Simulation summary

crystal  space group  case  theory  remark  quadrupole coupling eQVzz/h of ⁴⁷Ti [MHz]  field-gradient asymmetry η
rutile O2Ti  P42/mnm  Ru substitutional on Ti (RuTi), charge +2, spin 1, about C2 symmetry, nucleus: Ti with 6 O at 1.89 to 2.13 Å, 3.66 Å from the atom with the most spin, mean of 2 alike  HSE06  not checked against measurements; the sign means little, as η is near 1  25.3  0.95